Simulation summary

* VC (P-6m2, #187), biaxial ε_∥ = +1%, (0001) plane: r2SCAN lowest optical-branch frequency at the BZ center (negative for an imaginary mode) 443.6 cm-1
* Sc2Se2Te, sheet, biaxial strain ε_∥ = +2.4%: PBE+SOC lowest optical-branch frequency at the BZ center (negative for an imaginary mode) 54.14 cm-1
* Ge2S3Se (P3m1), on the lattice of Sn2S3Se: MACE-MPA-0+D3(BJ) (machine-learned potential) lowest optical-branch frequency at the BZ center (negative for an imaginary mode) 18.53 cm-1
* 2H-WSe2 (P63/mmc, #194), biaxial ε_∥ = +1.2%, (0001) plane: PBE+D3(BJ) lowest optical-branch frequency at the BZ center (negative for an imaginary mode) 25.20 cm-1, ε_∞ (isotropic average) 13.18
* cubic TiSrO3, biaxially strained by +2.4% in the (110) plane, cell otherwise fixed: rigid-ion Morse (force field) lowest optical-branch frequency at the BZ center (negative for an imaginary mode) 142.3 cm-1
* Cr3TaCN3 (P3m1), -0.8% uniaxial strain along [0001]: PET-MAD-S 1.6 (machine-learned potential) lowest optical-branch frequency at the BZ center (negative for an imaginary mode) 139.7 cm-1
* WSTe (P-6m2, #187): PBE+D3(BJ) lowest optical-branch frequency at the BZ center (negative for an imaginary mode) 29.10 cm-1
* ordered Ga0.875Al0.125As (P-4m2, #115): PBEsol lowest optical-branch frequency at the BZ center (negative for an imaginary mode) 42.12 cm-1
* Co4Pd2PtMn (Pmmm, #47): MACE-MPA-0 (machine-learned potential) lowest optical-branch frequency at the BZ center (negative for an imaginary mode) 92.73 cm-1
* 1T-TaS2, at a pressure of 8 GPa: LDA lowest optical-branch frequency at the BZ center (negative for an imaginary mode) 256.1 cm-1
* Al2InN3 (Cmc21), +1.5% biaxial strain in the (001) plane: MACE-MPA-0 (machine-learned potential) lowest optical-branch frequency at the BZ center (negative for an imaginary mode) 120.4 cm-1
* YOI (P4/nmm): PBE+D3(BJ) lowest optical-branch frequency at the BZ center (negative for an imaginary mode) 55.23 cm-1, ε_∞ (isotropic average) 4.938, static refractive index n(0) averaged over directions 2.222, Δn (n_e − n_o) -0.190
* CrWO6, sheet: SevenNet-0 (machine-learned potential) lowest optical-branch frequency at the BZ center (negative for an imaginary mode) -98.05 cm-1
* graphite (C) (P63/mmc), +2.25% shear strain between [1-100] and [11-20]: vdW-DF-cx lowest optical-branch frequency at the BZ center (negative for an imaginary mode) 55.44 cm-1
* CdTl2GeTe4 (I-42m, #121), ε_[001] = -2%, uniaxial: PET-MAD-S 1.6 (machine-learned potential) lowest optical-branch frequency at the BZ center (negative for an imaginary mode) 20.19 cm-1
* ZnCuO2 (P3m1, #156): PBEsol lowest optical-branch frequency at the BZ center (negative for an imaginary mode) 76.40 cm-1
* ordered In0.5Al0.5N (P3m1, #156): PBEsol lowest optical-branch frequency at the BZ center (negative for an imaginary mode) 142.7 cm-1
* NaBiZr2O6 (R3): PBEsol lowest optical-branch frequency at the BZ center (negative for an imaginary mode) 113.8 cm-1
* 3C-SiC (F-43m, #216), ε_[001] = -1.2%, uniaxial: LDA lowest optical-branch frequency at the BZ center (negative for an imaginary mode) 801.6 cm-1
* Ni2PdCo (I-4m2, #119): PET-OMat-S (machine-learned potential) lowest optical-branch frequency at the BZ center (negative for an imaginary mode) 155.9 cm-1
* ordered Mg0.5Cd0.25Zn0.25O (P4/mmm, #123), biaxial ε_∥ = +3%, (001) plane: LDA lowest optical-branch frequency at the BZ center (negative for an imaginary mode) -33.00 cm-1
* HgZnSSe (P3m1), +1.6% biaxial strain in the (0001) plane: PBEsol lowest optical-branch frequency at the BZ center (negative for an imaginary mode) 18.92 cm-1
* NbAs (P-6m2, #187): PET-MAD-S 1.6 (machine-learned potential) lowest optical-branch frequency at the BZ center (negative for an imaginary mode) 262.7 cm-1
* Cd3Pd (Pm-3m, #221), ε_[001] = +1.5%, uniaxial: PBEsol lowest optical-branch frequency at the BZ center (negative for an imaginary mode) 93.28 cm-1
* fluorite PrO2 (Fm-3m, #225): PET-OMat-S (machine-learned potential) lowest optical-branch frequency at the BZ center (negative for an imaginary mode) 211.4 cm-1
* ordered In0.8Ga0.2P (Cm, #8): PET-OMat-S+D3(BJ) (machine-learned potential) lowest optical-branch frequency at the BZ center (negative for an imaginary mode) 56.93 cm-1
* θ-Al2O3, biaxial ε_∥ = +1%, (001) plane: rigid-ion Morse (force field) lowest optical-branch frequency at the BZ center (negative for an imaginary mode) 180.9 cm-1
* Li4AsH (I41/a): WC lowest optical-branch frequency at the BZ center (negative for an imaginary mode) 69.33 cm-1
* Bi3Te2Se (P3m1, #156): PET-MAD-S 1.6+D3(BJ) (machine-learned potential) lowest optical-branch frequency at the BZ center (negative for an imaginary mode) 15.47 cm-1
* CaH2O2, sheet, biaxial strain ε_∥ = +1.5%: MACE-MPA-0 (machine-learned potential) lowest optical-branch frequency at the BZ center (negative for an imaginary mode) 246.2 cm-1
* ScIn5N6 (Cm, #8): PET-OMAD-S (machine-learned potential) lowest optical-branch frequency at the BZ center (negative for an imaginary mode) 79.43 cm-1
* InBr3, sheet: PET-OMAD-S (machine-learned potential) lowest optical-branch frequency at the BZ center (negative for an imaginary mode) 47.38 cm-1